Computed values

Crystal & Space group & System & Functional & Defect's Huang-Rhys factor & Room-temperature width of the acceptor's emission band [eV] \\
\hline
SiO2 & Ibam, no. 72 & B_Si defect & the study of a defect (r²SCAN, along one configuration coordinate) & 15.0 & 0.957 \\
CsLaMo2O8 & C2/c & Nb on Mo's site & the study of a defect (r²SCAN, along one configuration coordinate) & 21.5 & 0.708 \\
alpha-Si3N4 & - & C_N defect & the study of a defect (r²SCAN, along one configuration coordinate) & 8.9 & 0.666 \\
beta-Ga2O3 & C2/m & Zn on Ga's site & the study of a defect (r²SCAN, along one configuration coordinate) & 19.9 & 0.64 \\
Zn5Te4Se & P3m1, no. 156 & Sb_Te defect & the study of a defect (r²SCAN+rVV10, along one configuration coordinate) & 14.0 & 0.30 \\
Li3PaS4 & P2/c, no. 13 & P_S defect & the study of a defect (r²SCAN, along one configuration coordinate) & 14.5 & 0.41 \\
Mg2TeSe & R3m, no. 160 & Li_Mg defect & the study of a defect (r²SCAN+rVV10, along one configuration coordinate) & 17.8 & 0.39 \\
NbS2Br2 & C2/m & Zr on Nb's site & the study of a defect (r²SCAN+rVV10, along one configuration coordinate) & 9.3 & 0.30 \\